According to rev-vdW-DF2, the band of the Si-O stretch of OH bonded to Si and Ta (mixed with the Si-O stretch of OH bonded to Si; one mode per cell) at the reacting site before the step Ta-O-H* + HfCl4 → Ta-O-HfCl3* + HCl (earlier: TaCl5 binds at O-H and loses Cl as HCl, then H2O replaces the grafted group's Cl with OH, releasing HCl (four times)) on hydroxylated α-cristobalite SiO2(101) (single silanols, 4.9 OH/nm²) (1.6 nm² cell) (remark: not checked against measurements) has an infrared intensity (per cell, field normal to the surface) of 42 km/mol.